{"formula": "PdGa2Br8", "sg": "C2/m", "xc": "r2SCAN", "r2SCAN gap without SOC [eV]": 1.62}
{"formula": "Y2SrS4", "sg": "#122", "xc": "r2SCAN", "r2SCAN gap without SOC [eV]": 2.60, "experiment": "Y2SrS4 (orthorhombic, Pnma): band gap 3.1 eV"}
{"formula": "Ta2Al2Sr4Li2ON8", "sg": "#14", "xc": "r2SCAN", "r2SCAN gap without SOC [eV]": 3.20}
{"formula": "Ba4VN4", "sg": "P-1", "xc": "r2SCAN", "r2SCAN gap without SOC [eV]": 0.16}
{"formula": "Zn7P10", "sg": "#43", "xc": "r2SCAN", "r2SCAN gap without SOC [eV]": 1.68}
{"formula": "In3TlS5", "sg": "#12", "xc": "r2SCAN", "r2SCAN gap without SOC [eV]": 2.13}
{"formula": "Al2Ca3Ge3O12 garnet", "xc": "r2SCAN", "r2SCAN gap without SOC [eV]": 4.51, "experiment": "optical gap 6.0 eV (garnet, approximate, absorption edge near 210 nm, diffuse reflectance)"}
{"formula": "SnBiS2Cl", "sg": "#12", "xc": "r2SCAN", "r2SCAN gap without SOC [eV]": 0.84}